Calculated properties

At the DFT-HSE06 level, a nearest-neighbor Ga_Zr–Ga_Zr pair in m-ZrO2 (charge -1, spin 1/2, about C1 symmetry, nucleus: O with 2 Zr at 2.02 to 2.04 Å and 1 Ga at 2.07 Å, 2.56 Å from the atom with the most spin) (remark: this charge is never the stable one) shows a p contribution to the site's PAW-sphere spin magnetisation of 0.039 electrons. At the DFT-HSE06 level, the Hg_Si defect in beta-Si3N4 (P6_3/m, #176) (charge -1, spin 1/2, about Cs symmetry, nucleus: N with 3 Si at 1.73 to 1.74 Å, 2.58 Å from the atom with the most spin) shows a p contribution to the site's PAW-sphere spin magnetisation of 0.056 electrons. At the DFT-HSE06 level, a nearest-neighbor Ga_Sn–Ta_Sn pair in tetragonal rutile SnO2 (charge +1, spin 1/2, about Cs symmetry, nucleus: O with 1 Ga at 2.16 Å and 2 Sn at 2.19 to 2.21 Å, with the most spin) shows a p contribution to the site's PAW-sphere spin magnetisation of 0.717 electrons. At the DFT-HSE06 level, a nearest-neighbor Al_Y–Ca_Y pair in bixbyite Y2O3 (charge 0, spin 1/2, on the Y site with 6 O at a mean 2.28 Å and the Y site with 6 O at a mean 2.28 Å, about C1 symmetry, nucleus: O with 2 Y at 2.22 to 2.28 Å and 1 Ca at 2.37 Å, with the most spin) (remark: a lower, rearranged state exists) shows a p contribution to the site's PAW-sphere spin magnetisation of 0.661 electrons. According to DFT-HSE06, a nearest-neighbor Ga_Al–N_O pair in theta-Al2O3 (charge 0, spin 1/2, on the Al site with 4 O at a mean 1.77 Å and the O site with 3 Al at a mean 1.79 Å, about C1 symmetry, nucleus: O with 3 Al at 1.76 to 1.88 Å, 2.9 Å from the atom with the most spin) has a p contribution to the site's PAW-sphere spin magnetisation of 0.017 electrons. At the DFT-HSE06 level, a nearest-neighbor N_O–Sc_Hf pair in ferroelectric orthorhombic HfO2 (charge +3, spin 1/2, on the O site with 3 Hf at a mean 2.10 Å, about C1 symmetry, nucleus: O with 4 Hf at 2.12 to 2.28 Å, 2.51 Å from the atom with the most spin) (remark: the electron may be partly the host's own) shows a p contribution to the site's PAW-sphere spin magnetisation of 0.014 electrons. According to DFT-HSE06, the Mn_La defect in A-type La2O3 (charge -1, spin 5/2, about C3v symmetry, nucleus: O with 1 Mn at 2.08 Å and 3 La at 2.41 to 2.48 Å, 2.08 Å from the atom with the most spin, mean of 3 alike) has a p contribution to the site's PAW-sphere spin magnetisation of 0.028 electrons. At the DFT-HSE06 level, a nearest-neighbor Al_Zr–N_O pair in ordered Hf0.5Zr0.5O2 (Pc, #7) (polar orthorhombic phase, Hf and Zr in alternate (001) planes, charge +1, spin 1/2, on the O site with 1 Hf and 2 Zr at a mean 2.11 Å, about C1 symmetry, nucleus: O with 1 N at 1.41 Å, 1 Zr at 2.16 Å and 1 Hf at 2.26 Å, 1.41 Å from the atom with the most spin) shows a p contribution to the site's PAW-sphere spin magnetisation of 0.068 electrons.